DFT results

| Crystal | Symmetry | Functional | Result |
|---|---|---|---|
| monoclinic Ca3N2Si2 | No. 11 | r²SCAN | mean Bader atomic volume of calcium 13.7 Å^3; mean Bader atomic volume of silicon 25.3 Å^3; mean Bader atomic volume of nitrogen 18.9 Å^3 |
| rhombohedral BFrS2 | No. 167 | r2SCAN+rVV10 | mean Bader atomic volume of francium 44.2 Å^3; mean Bader atomic volume of boron 4.9 Å^3; mean Bader atomic volume of sulfur 36.8 Å^3 |
| hexagonal BaSnZn | No. 194 | r²SCAN | mean Bader atomic volume of barium 30.3 Å^3; mean Bader atomic volume of zinc 24.6 Å^3; mean Bader atomic volume of tin 40.2 Å^3 |
| C10H16Cl3N5Os | C2/c | r2SCAN+rVV10 | mean Bader atomic volume of osmium 12.5 Å^3; mean Bader atomic volume of carbon 9.9 Å^3; mean Bader atomic volume of nitrogen 12.4 Å^3; mean Bader atomic volume of hydrogen 6.0 Å^3; mean Bader atomic volume of chlorine 29.4 Å^3 |
| orthorhombic Al2Au4Zn | No. 55 | r²SCAN | mean Bader atomic volume of gold 24.3 Å^3; mean Bader atomic volume of zinc 12.1 Å^3; mean Bader atomic volume of aluminum 7.6 Å^3 |
| monoclinic NiPtSi2 | No. 11 | r²SCAN | mean Bader atomic volume of nickel 11.9 Å^3; mean Bader atomic volume of platinum 19.8 Å^3; mean Bader atomic volume of silicon 11.2 Å^3 |
| tetragonal Ba3Br2O5Y2 | No. 139 | r²SCAN | mean Bader atomic volume of barium 25.3 Å^3; mean Bader atomic volume of yttrium 12.6 Å^3; mean Bader atomic volume of oxygen 16.3 Å^3; mean Bader atomic volume of bromine 36.2 Å^3 |
| rhombohedral PS3Sc8Se4 | No. 166 | r²SCAN | mean Bader atomic volume of scandium 11.1 Å^3; mean Bader atomic volume of phosphorus 26.9 Å^3; mean Bader atomic volume of selenium 29.0 Å^3; mean Bader atomic volume of sulfur 25.1 Å^3 |